formula	symmetry	system	theory	computed largest energy gap near the Fermi level [eV]	computed highest occupied to lowest unoccupied eigenvalue gap [eV]
ZnSr₂S₃	Pnma	-	GGA-PBEsol	2.208	2.208
NaO	Cmce	neutral vacancy on the Na sublattice (VNa), 32-site supercell	r²SCAN	3.042	0.000
Al₄GaIn₃N₈	P-4	-	rev-vdW-DF2	1.657	1.657
ZrHfLa₄O₁₀	Amm2	-	HLE17	3.342	3.342